Calculated properties

Within LAK on r²SCAN geometries, an O atom (bonded to 1 Ga and 3 Zn; 2.91 Å from the defect) at interstitial H (charge -1; as a hydroxyl; nearest metals Zn at 2.2 Å, Ga at 2.2 Å, Ga at 2.6 Å, Zn at 2.8 Å and In at 3.1 Å) in amorphous-phase InGaZnO4 (remark: such values missed their lab check; a learned potential made the glass; metals trap two of the electrons, and in HSE06 such forms are almost never as stable as charge +1; includes a lasting rearrangement of the glass) is found to have a quadrupole coupling C_Q of ¹⁷O of -1.80 MHz.